MnPb₃Br₆Cl₂ (C2/m) was studied in r²SCAN+U+rVV10 shifted to the HSE06 gap, where its static refractive index n(0) equals 2.11, its ε_inf equals 4.46, its RI at 589 nm equals 2.21, its long-wavelength refractive-index anisotropy equals 0.092, its birefringence at 589 nm equals 0.110 and its Abbe coefficient equals 16. RuRbCl₆ (R-3m) was studied in r²SCAN+rVV10 shifted to the HSE06 gap, where its static refractive index n(0) equals 2.35, its ε_inf equals 5.50, its RI at 589 nm equals 3.72, its long-wavelength refractive-index anisotropy equals 0.052, its birefringence at 589 nm equals 0.260 and its direct-transition absorption onset at α = 1 × 10⁴ cm⁻¹ equals 1.77 eV. BaC₂O₄ (P-1) was studied in r²SCAN shifted to the HSE06 gap, where its static refractive index n(0) equals 1.65, its ε_inf equals 2.73, its RI at 589 nm equals 1.67, its long-wavelength refractive-index anisotropy equals 0.297, its birefringence at 589 nm equals 0.315 and its Abbe coefficient equals 52. Within r²SCAN+rVV10 shifted to the HSE06 gap, AlGa₂Te₃ (C2/m) is found to have a static refractive index n(0) of 2.91, an ε_inf of 8.45, a RI at 589 nm of 3.33, a long-wavelength refractive-index anisotropy of 0.067, a birefringence at 589 nm of 0.095 and a direct-transition absorption onset at α = 1 × 10⁴ cm⁻¹ of 1.97 eV. Heusler Ru2TiSn (Fm-3m) was studied in r²SCAN shifted to the HSE06 gap, where its static refractive index n(0) equals 5.11, its ε_inf equals 26.1, its RI at 589 nm equals 5.81, its direct-transition absorption onset at α = 1 × 10⁴ cm⁻¹ equals 0.71 eV, its calculated energy difference ΔE (absorption onset minus band gap) equals 0.05 eV and its direct-transition absorption onset at α = 10 × 10⁴ cm⁻¹ equals 1.43 eV. V₂AuAgS₄ (P-3m1) was studied in r²SCAN shifted to the HSE06 gap, where its static refractive index n(0) equals 4.82, its ε_inf equals 23.2, its RI at 589 nm equals 3.23, its long-wavelength refractive-index anisotropy equals 0.969, its birefringence at 589 nm equals 0.312 and its direct-transition absorption onset at α = 1 × 10⁴ cm⁻¹ equals 0.25 eV. Within r²SCAN shifted to the HSE06 gap + SOC, BiCa₃P (Pm-3m) is found to have a static refractive index n(0) of 3.76, an ε_inf of 14.1, a RI at 589 nm of 3.65, a direct-transition absorption onset at α = 1 × 10⁴ cm⁻¹ of 0.42 eV, a calculated energy difference ΔE (absorption onset minus band gap) of 0.19 eV and a direct-transition absorption onset at α = 10 × 10⁴ cm⁻¹ of 1.21 eV. C₆H₆AgClO₄ (Cmcm) was studied in r²SCAN+rVV10 shifted to the HSE06 gap, where its static refractive index n(0) equals 1.82, its ε_inf equals 3.32, its RI at 589 nm equals 1.87, its long-wavelength refractive-index anisotropy equals 0.120, its birefringence at 589 nm equals 0.149 and its Abbe coefficient equals 26. TaCu₂Pb₂Ba₂O₈Cl (P4/mmm) was studied in r²SCAN shifted to the HSE06 gap, where its static refractive index n(0) equals 2.25, its ε_inf equals 5.07, its RI at 589 nm equals 2.41, its long-wavelength refractive-index anisotropy equals 0.213, its birefringence at 589 nm equals 0.345 and its direct-transition absorption onset at α = 1 × 10⁴ cm⁻¹ equals 2.60 eV. PtPTe (Pbcn) was studied in r²SCAN+rVV10 shifted to the HSE06 gap, where its static refractive index n(0) equals 3.54, its ε_inf equals 12.5, its RI at 589 nm equals 4.53, its long-wavelength refractive-index anisotropy equals 0.495, its birefringence at 589 nm equals 0.070 and its direct-transition absorption onset at α = 1 × 10⁴ cm⁻¹ equals 2.07 eV. Within r²SCAN+U shifted to the HSE06 gap, MgTiF5 (C2/c) is found to have a static refractive index n(0) of 1.47, an ε_inf of 2.15, a RI at 589 nm of 1.48, a long-wavelength refractive-index anisotropy of 0.048, a birefringence at 589 nm of 0.050 and an Abbe coefficient of 67. Within r²SCAN shifted to the HSE06 gap, kyawthuite (BiSbO₄) is found to have a static refractive index n(0) of 2.19, an ε_inf of 4.78, a RI at 589 nm of 2.26, a long-wavelength refractive-index anisotropy of 0.076, a birefringence at 589 nm of 0.090 and an Abbe coefficient of 23.